Relaxed structures from a DFT study of the reaction NH2N(CH3)2(g) → NH2* + N(CH3)2* (dissociative adsorption; NH2 goes to the N rest atom and N(CH3)2 to the Ga adatom) at an adatom and the nearest rest atom (bare Ga and bare N) on clean GaN(000-1)-2×2 with Ga adatoms

They can include metastable forms and reference structures, such as a clean host or a free molecule. Learned potentials proposed many of the starting structures, and made any amorphous part.

A slab (C2Ga51H26N53), relaxed in r2SCAN+rVV10 with the first 45 atoms held:
132
Lattice="11.0051 0 0 -5.5026 9.5307 0 0 0 27.5" pbc="T T F"
H 0.884 0.057 6
H 2.359 0.795 6
H 7.762 2.325 6
H 6.386 3.234 6
H 7.861 3.972 6
H 2.26 5.502 6
H 0.884 6.411 6
H 2.359 7.149 6
H -3.243 8.679 6
N 1.834 0 6.337
N 7.337 3.177 6.337
N 1.834 6.354 6.337
H 7.337 0 6.707
H -0.917 1.588 6.707
H 4.586 1.588 6.707
H 1.834 3.177 6.707
H -0.917 4.765 6.707
H 4.585 4.765 6.707
H -3.668 6.354 6.707
H -0.917 7.942 6.707
H 4.585 7.942 6.707
Ga 1.834 0 8.277
Ga 7.337 0 8.277
Ga -0.917 1.588 8.277
Ga 4.586 1.588 8.277
Ga 1.834 3.177 8.277
Ga 7.337 3.177 8.277
Ga -0.917 4.765 8.277
Ga 4.585 4.765 8.277
Ga -3.668 6.354 8.277
Ga 1.834 6.354 8.277
Ga -0.917 7.942 8.277
Ga 4.585 7.942 8.277
N 3.668 0 8.915
N 9.171 0 8.915
N 0.917 1.588 8.915
N 6.42 1.588 8.915
N -1.834 3.177 8.915
N 3.668 3.177 8.915
N 0.917 4.765 8.915
N 6.42 4.765 8.915
N -1.834 6.354 8.915
N 3.668 6.354 8.915
N -4.585 7.942 8.915
N 0.917 7.942 8.915
Ga 9.168 0.005 10.854
Ga 0.918 1.586 10.854
Ga 6.428 1.591 10.867
Ga 3.667 3.181 10.854
Ga 9.164 3.171 10.865
Ga 0.925 4.767 10.866
Ga 6.421 4.762 10.855
Ga 3.664 6.348 10.866
Ga -1.838 6.359 10.853
Ga -4.578 7.943 10.867
Ga 0.919 7.94 10.854
Ga -1.839 9.525 10.866
N 1.829 0.009 11.521
N -0.906 1.59 11.517
N 4.587 1.586 11.469
N 1.828 3.166 11.512
N 7.332 3.187 11.527
N -0.918 4.764 11.465
N 4.599 4.766 11.515
N 7.331 6.343 11.52
N 1.829 6.364 11.518
N -0.906 7.941 11.517
N 4.587 7.942 11.469
N 1.828 9.521 11.516
Ga 4.585 1.591 13.393
Ga -0.916 4.765 13.386
Ga 4.584 7.94 13.393
Ga 1.822 0.02 13.473
Ga -0.892 1.59 13.469
Ga 1.825 3.154 13.464
Ga 7.324 3.202 13.482
Ga 4.609 4.765 13.471
Ga 7.323 6.328 13.475
Ga 1.824 6.376 13.471
Ga -0.891 7.942 13.469
Ga 1.821 9.51 13.47
N 3.671 0.001 14.036
N 9.173 -0.001 14.036
N 6.418 1.589 14.038
N -1.83 3.183 14.046
N 3.672 3.173 14.03
N 0.911 4.764 14.017
N -1.831 6.348 14.04
N 3.671 6.358 14.032
N 6.417 7.941 14.036
N 0.916 1.586 14.257
N 6.416 4.765 14.276
N 0.916 7.944 14.26
Ga 0.827 4.763 15.932
Ga 3.735 0.109 15.955
Ga 6.291 1.591 15.956
Ga 3.713 3.086 15.957
Ga -1.765 3.292 15.965
Ga -1.767 6.243 15.958
Ga 3.712 6.445 15.959
Ga 6.291 7.938 15.954
Ga 3.734 9.422 15.955
Ga 0.933 1.604 16.323
Ga 0.93 7.923 16.334
Ga 6.392 4.765 16.362
N 7.396 0.1 16.72
N 4.58 1.598 16.653
N 9.976 1.594 16.73
N 7.398 3.079 16.727
N 1.893 3.277 16.717
N -0.889 4.771 16.671
N 4.447 4.765 16.748
N 1.89 6.246 16.72
N -3.608 6.451 16.723
N -1.031 7.94 16.726
N 4.58 7.934 16.651
N -3.61 9.428 16.716
Ga -2.754 7.943 17.648
Ga 8.25 1.585 17.65
Ga 2.742 4.768 17.716
H 0.124 4.91 18.749
H 0.586 3.402 18.939
N 0.558 4.288 19.449
N 1.958 4.684 19.578
H 1.497 6.722 19.572
H 2.615 2.714 19.851
C 1.988 6.005 20.228
C 2.634 3.66 20.393
H 3.027 6.304 20.363
H 3.669 3.961 20.545
H 1.47 5.948 21.187
H 2.115 3.556 21.348

A slab (C2Ga51H26N53), relaxed in r2SCAN+rVV10 with the first 45 atoms held:
132
Lattice="11.0051 0 0 -5.5026 9.5307 0 0 0 27.5" pbc="T T F"
H 0.884 0.057 6
H 2.359 0.795 6
H 7.762 2.325 6
H 6.386 3.234 6
H 7.861 3.972 6
H 2.26 5.502 6
H 0.884 6.411 6
H 2.359 7.149 6
H -3.243 8.679 6
N 1.834 0 6.337
N 7.337 3.177 6.337
N 1.834 6.354 6.337
H 7.337 0 6.707
H -0.917 1.588 6.707
H 4.586 1.588 6.707
H 1.834 3.177 6.707
H -0.917 4.765 6.707
H 4.585 4.765 6.707
H -3.668 6.354 6.707
H -0.917 7.942 6.707
H 4.585 7.942 6.707
Ga 1.834 0 8.277
Ga 7.337 0 8.277
Ga -0.917 1.588 8.277
Ga 4.586 1.588 8.277
Ga 1.834 3.177 8.277
Ga 7.337 3.177 8.277
Ga -0.917 4.765 8.277
Ga 4.585 4.765 8.277
Ga -3.668 6.354 8.277
Ga 1.834 6.354 8.277
Ga -0.917 7.942 8.277
Ga 4.585 7.942 8.277
N 3.668 0 8.915
N 9.171 0 8.915
N 0.917 1.588 8.915
N 6.42 1.588 8.915
N -1.834 3.177 8.915
N 3.668 3.177 8.915
N 0.917 4.765 8.915
N 6.42 4.765 8.915
N -1.834 6.354 8.915
N 3.668 6.354 8.915
N -4.585 7.942 8.915
N 0.917 7.942 8.915
Ga 9.167 0.005 10.854
Ga 0.918 1.585 10.854
Ga 6.429 1.589 10.865
Ga 3.666 3.182 10.853
Ga 9.164 3.171 10.866
Ga 0.924 4.768 10.865
Ga 6.422 4.762 10.854
Ga 3.663 6.349 10.866
Ga -1.837 6.359 10.855
Ga -4.578 7.944 10.866
Ga 0.918 7.94 10.856
Ga -1.839 9.523 10.864
N 1.831 0.009 11.523
N -0.906 1.588 11.515
N 4.588 1.584 11.463
N 1.826 3.167 11.51
N 7.33 3.184 11.525
N -0.918 4.764 11.469
N 4.599 4.767 11.511
N 7.331 6.344 11.517
N 1.828 6.364 11.52
N -0.905 7.943 11.523
N 4.587 7.943 11.469
N 1.827 9.52 11.523
Ga 4.587 1.586 13.383
Ga -0.914 4.766 13.392
Ga 4.583 7.941 13.393
Ga 1.824 0.021 13.475
Ga -0.893 1.587 13.467
Ga 1.818 3.157 13.462
Ga 7.322 3.198 13.478
Ga 4.612 4.77 13.463
Ga 7.325 6.33 13.471
Ga 1.822 6.374 13.474
Ga -0.888 7.943 13.479
Ga 1.818 9.506 13.479
N 3.674 0.006 14.048
N 6.411 1.587 14.048
N -1.832 3.179 14.036
N 3.673 3.17 14.004
N 0.912 4.766 14.03
N -1.832 6.352 14.037
N 3.67 6.359 14.03
N 6.417 7.942 14.036
N 3.668 9.529 14.038
N 0.916 1.586 14.255
N 6.421 4.765 14.262
N 0.919 7.938 14.279
Ga 3.713 3.097 15.914
Ga 3.732 0.117 15.968
Ga 6.285 1.592 15.967
Ga -1.77 3.288 15.954
Ga 0.818 4.758 15.957
Ga -1.767 6.242 15.956
Ga 3.724 6.44 15.956
Ga 6.29 7.942 15.955
Ga 3.729 9.42 15.957
Ga 0.928 1.608 16.323
Ga 6.396 4.764 16.344
Ga 0.933 7.916 16.365
N 7.39 0.102 16.728
N 4.566 1.62 16.679
N 9.973 1.589 16.721
N 7.395 3.076 16.721
N 1.9 3.276 16.702
N -0.904 4.764 16.655
N 4.463 4.761 16.706
N -3.61 6.452 16.718
N -1.032 7.946 16.728
N 4.579 7.933 16.652
N -3.61 9.431 16.726
N 1.906 6.229 16.756
Ga -2.755 7.934 17.647
Ga 8.256 1.591 17.651
Ga 2.774 4.74 17.702
H 4.051 2.61 18.62
H 1.309 2.826 19.338
N 3.963 2.998 19.574
N 2.977 4.063 19.606
C 1.653 3.576 20.048
H 0.943 4.405 20.055
H 4.442 5.469 20.099
H 3.607 2.245 20.157
C 3.483 5.134 20.487
H 2.77 5.96 20.484
H 1.739 3.155 21.055
H 3.609 4.75 21.502

A slab (C2Ga51H26N53), relaxed in r2SCAN+rVV10 with the first 45 atoms held:
132
Lattice="11.0051 0 0 -5.5026 9.5307 0 0 0 27.5" pbc="T T F"
H 0.884 0.057 6
H 2.359 0.795 6
H 7.762 2.325 6
H 6.386 3.234 6
H 7.861 3.972 6
H 2.26 5.502 6
H 0.884 6.411 6
H 2.359 7.149 6
H -3.243 8.679 6
N 1.834 0 6.337
N 7.337 3.177 6.337
N 1.834 6.354 6.337
H 7.337 0 6.707
H -0.917 1.588 6.707
H 4.586 1.588 6.707
H 1.834 3.177 6.707
H -0.917 4.765 6.707
H 4.585 4.765 6.707
H -3.668 6.354 6.707
H -0.917 7.942 6.707
H 4.585 7.942 6.707
Ga 1.834 0 8.277
Ga 7.337 0 8.277
Ga -0.917 1.588 8.277
Ga 4.586 1.588 8.277
Ga 1.834 3.177 8.277
Ga 7.337 3.177 8.277
Ga -0.917 4.765 8.277
Ga 4.585 4.765 8.277
Ga -3.668 6.354 8.277
Ga 1.834 6.354 8.277
Ga -0.917 7.942 8.277
Ga 4.585 7.942 8.277
N 3.668 0 8.915
N 9.171 0 8.915
N 0.917 1.588 8.915
N 6.42 1.588 8.915
N -1.834 3.177 8.915
N 3.668 3.177 8.915
N 0.917 4.765 8.915
N 6.42 4.765 8.915
N -1.834 6.354 8.915
N 3.668 6.354 8.915
N -4.585 7.942 8.915
N 0.917 7.942 8.915
Ga 9.168 0.004 10.854
Ga 0.919 1.586 10.854
Ga 6.427 1.589 10.865
Ga 3.665 3.182 10.853
Ga 9.165 3.171 10.865
Ga 0.925 4.768 10.866
Ga 6.421 4.763 10.854
Ga 3.663 6.349 10.866
Ga -1.837 6.359 10.853
Ga -4.578 7.945 10.866
Ga 0.919 7.939 10.855
Ga -1.839 9.524 10.866
N 1.83 0.009 11.523
N -0.905 1.589 11.516
N 4.587 1.586 11.468
N 1.827 3.166 11.514
N 7.331 3.185 11.521
N -0.918 4.764 11.467
N 4.598 4.766 11.514
N 7.33 6.344 11.515
N 1.829 6.364 11.521
N -0.905 7.943 11.52
N 4.587 7.941 11.47
N 1.827 9.52 11.519
Ga 4.584 1.59 13.39
Ga -0.915 4.766 13.39
Ga 4.583 7.938 13.394
Ga 1.822 0.023 13.475
Ga -0.892 1.587 13.468
Ga 1.821 3.157 13.468
Ga 7.324 3.197 13.472
Ga 4.608 4.767 13.467
Ga 7.325 6.333 13.466
Ga 1.823 6.374 13.476
Ga -0.889 7.943 13.474
Ga 1.819 9.506 13.473
N 3.672 0.004 14.041
N 6.414 1.587 14.04
N -1.833 3.179 14.034
N 3.671 3.173 14.026
N 0.911 4.766 14.028
N -1.833 6.352 14.034
N 3.671 6.356 14.036
N 6.417 7.942 14.035
N 3.669 9.528 14.033
N 0.916 1.588 14.262
N 6.421 4.765 14.258
N 0.918 7.94 14.274
Ga 3.717 3.097 15.948
Ga 3.732 0.113 15.96
Ga 6.29 1.589 15.958
Ga -1.772 3.286 15.952
Ga 0.811 4.76 15.951
Ga -1.77 6.245 15.952
Ga 3.725 6.437 15.964
Ga 6.291 7.944 15.954
Ga 3.73 9.417 15.951
Ga 0.926 1.61 16.335
Ga 6.4 4.765 16.319
Ga 0.928 7.92 16.359
N -0.911 4.765 16.648
N 4.58 7.934 16.649
N 7.392 0.1 16.722
N 4.577 1.606 16.663
N 9.971 1.588 16.716
N 7.392 3.076 16.723
N 1.892 3.285 16.722
N 4.467 4.763 16.74
N 1.898 6.235 16.746
N -3.612 6.453 16.716
N -1.034 7.944 16.725
N -3.61 9.433 16.724
Ga 8.259 1.584 17.646
Ga -2.755 7.937 17.648
Ga 2.733 4.76 17.714
H 3.963 2.445 18.921
H 4.974 4.882 19.014
H 2.286 2.383 19.485
N 3.189 4.283 19.639
C 3.271 2.803 19.691
N 4.461 4.915 19.901
H 1.209 4.423 20.31
H 2.203 5.89 20.542
H 4.959 4.331 20.569
C 2.192 4.804 20.591
H 3.607 2.505 20.69
H 2.439 4.478 21.606
